According to rev-vdW-DF2, Zn(C2H5)2F* on W(110) (remark: an adsorbate has partly split; some starts fell apart, so it may be short-lived) has a shortest adsorbate-to-substrate Zn–W bond distance of 2.66 angstrom, a shortest adsorbate-to-substrate C–W bond distance of 2.31 angstrom, a shortest adsorbate-to-substrate H–W bond distance of 2.03 angstrom, a shortest adsorbate-to-substrate F–W bond distance of 1.99 angstrom, a longest Zn–C bond in the adsorbed species of 2.16 angstrom and a C–C bond distance in the adsorbate of 1.52 angstrom.